Computed values

r²SCAN ΔSCF gives an O atom (neighbours Zn at 1.90 Å (which has 4 O), In at 2.07 Å (4 O), In at 2.08 Å (5 O); 2.93 Å from the defect) at interstitial H (charge -1; as H on metal; nearest metals In at 1.8 Å, Ga at 3.0 Å, Ga at 3.0 Å, In at 3.0 Å and Zn at 3.1 Å) in amorphous InGaZnO4 of low density (4.75 g/cm³) (remark: not checked against measurements; a learned potential made the glass; usually not the lowest form at this charge; without the cell's charged background, about 0.2 eV higher per unit of positive charge) a core-level O 1s binding-energy shift (relative to its element's mean in the defect-free film) of -0.59 eV.